Compound; Symmetry; System; Method; Result
HgF2; Pnma; +1% uniaxial strain along [100]; r2SCAN; "ΔE vs. the undeformed cell 0.268 meV per atom; uniaxial stress σ (positive in tension) 0.656 GPa"
Cs₂GeP₂; Ibam, No. 72; -2.4% biaxial strain in the (100) plane; LDA; "ΔE vs. the undeformed cell 7.343 meV per atom; direction-averaged in-plane stress σip (positive for tension) -1.544 GPa"
Al₃InSbAs₃; P3m1, No. 156; -1.5% biaxial strain in the (10-10) plane; LDA; "ΔE vs. the undeformed cell 4.863 meV per atom; direction-averaged in-plane stress σip (positive for tension) -2.021 GPa"
Ca₄N₂ClI; R3̄m, No. 166; +1.2% biaxial strain in the (11-20) plane; GAM; "ΔE vs. the undeformed cell 1.764 meV per atom; direction-averaged in-plane stress σip (positive for tension) 1.220 GPa"